Simulation summary

Within PBEsol on HSE06 geometries, an Ag atom occupying a Ga lattice site in β-gallia (No. 12) (charge +1, spin 1/2, on the Ga site with 6 O at a mean 2.00 Å, about C1 symmetry, nucleus: Ga with 4 O at 1.83 to 1.85 Å, 1.85 Å from the atom with the most spin) (remark: the isotropic part lacks core polarization) is found to have a gallium-69 contact hyperfine constant of -22.3 MHz and a ⁶⁹Ga anisotropic hyperfine parameter b (A∥ = a + 2b) of 2.77 MHz.
A B atom occupying a Ga lattice site complexed with a Fe atom occupying a Ga lattice site in wurtzite gallium(III) nitride (charge +1, spin 3, about C1 symmetry, nucleus: Ga with 4 N at 1.95 to 1.96 Å, 3.23 Å from the atom with the most spin) was studied in DD-PBE0 on HSE06 geometries (remark: a state with opposed spins is lower; not HSE06's ground state; the isotropic part lacks core polarization), where its gallium-69 contact hyperfine constant equals 6.13 MHz and its ⁶⁹Ga anisotropic hyperfine parameter b (A∥ = a + 2b) equals 0.90 MHz.